Computed values

Crystal  Symmetry  System  Theory  Result
monoclinic Al2Ga4P2As3Sb  #8  -  GFN1-xTB (tight binding)  isotropic shear modulus μ (Hill approximation) 29.22 GPa; Hill-averaged Young's modulus 75.95 GPa; highest Gamma-point phonon wavenumber of the calculated cell 362.6 cm^-1; ΔH_mix relative to Ga6P2As3Sb (Cm) and Al6P2As3Sb (Cm) -29.21 meV per atom; ν (Hill average) 0.300; empirical Vickers hardness estimate 4.412 GPa
hexagonal AlBNP  #187  Ti_Al, sublattice concentration 1/9  PBE+D3(BJ)  unit-cell edge length a 3.163 Å; c 6.330 Å; average distance from the dopant site to its 3 nearest neighbors 1.883 Å; relative change in volume per atom -2.674 %
(100) tetragonal WRuN surface  #129  film thickness 7.0 Å  r²SCAN+rVV10  electronic density of states near the Fermi level (within about 0.2 eV) 0.613 states/eV per atom
rhombohedral NaLaOSe  #160  neutral V_Se, 28 atoms per supercell  DFT-PBE  average outward relaxation of the first-neighbor shell around the defect -0.218 Å; largest displacement of a host atom 0.486 Å